First-principles data

r2SCAN+rVV10 predicts that Au2BaGeS4 [I222, #23] (remark: without LO-TO splitting) has a highest-frequency Γ mode without LO–TO splitting of 375 cm^-1.

r2SCAN gives F6HfMg [R-3, #148] (remark: without LO-TO splitting) a highest-frequency Γ mode without LO–TO splitting of 658 cm^-1.

r2SCAN predicts that Cs3InF6 [P21/c] (remark: without LO-TO splitting) has a highest-frequency Γ mode without LO–TO splitting of 481 cm^-1.

HSE06 predicts that matlockite (ClFPb) [P4/nmm, #129] (remark: without LO-TO splitting) has a highest-frequency Γ mode without LO–TO splitting of 288 cm^-1.

r2SCAN predicts that AlTaO4 [I41md] (remark: without LO-TO splitting) has a highest-frequency Γ mode without LO–TO splitting of 891 cm^-1.

r2SCAN+rVV10 gives I4OTaTl [C2/m, #12] (remark: without LO-TO splitting) a highest-frequency Γ mode without LO–TO splitting of 335 cm^-1.

r2SCAN predicts that Ca7Mg5O24Te4 [P1, #1] (remark: without LO-TO splitting) has a highest-frequency Γ mode without LO–TO splitting of 751 cm^-1.

r2SCAN+D4 predicts that O3S [P2_1/c, #14] (remark: without LO-TO splitting) has a highest-frequency Γ mode without LO–TO splitting of 1527 cm^-1.

r2SCAN gives AgBaLaTe3 [Cmcm, #63] (remark: without LO-TO splitting) a highest-frequency Γ mode without LO–TO splitting of 140 cm^-1.

r2SCAN+rVV10 predicts that Rb2CdF4 [I4/mmm] (remark: without LO-TO splitting) has a highest-frequency Γ mode without LO–TO splitting of 449 cm^-1.

r2SCAN+rVV10 predicts that Ga2SSe2 [Imm2, #44] (remark: without LO-TO splitting) has a highest-frequency Γ mode without LO–TO splitting of 390 cm^-1.

r2SCAN gives K2O6OsZn [Fm-3m, #225] (remark: without LO-TO splitting) a highest-frequency Γ mode without LO–TO splitting of 845 cm^-1.